| compound | theory | distance between the newly bonded Sn and F atoms in the first product [Å] | Mayer bond order of the first product's new tin–fluorine bond | Hirshfeld charge of Sn in the first product [e] | r_H–C (new bond in product 2) [Å] | Mayer bond order of the second product's new hydrogen–carbon bond |
|---|---|---|---|---|---|---|
| Sn(CH3)2F2 + HF → Sn(CH3)F3 + CH4 (gas-phase protonolysis) | ωB97X-D3(BJ) | 1.90 | 0.85 | 0.82 | 1.10 | 1.00 |